Calculations on the thermal ALD cycle Pt(CH3)2(CO)2 / purge / H2O2 / purge for Pt on Pt(111) (doses: 10 Pa for 2 s then 100 Pa for 10 s, with 5 s purges) with a mean-field microkinetic model on optB88-vdW//rev-vdW-DF2 (worse than guessing on published processes) (remark: this model missed its lab check; the model has no sink for the precursor's carbon, so any that stays limits growth; saturation is unsure, as dense layers rebuild the surface; self-limited growth) yield a net GPC (Pt, 200 °C) of 9.4 atoms/nm², a net GPC (Pt, 300 °C) of 6.4 atoms/nm² and a net GPC (Pt, 400 °C) of 5.3 atoms/nm².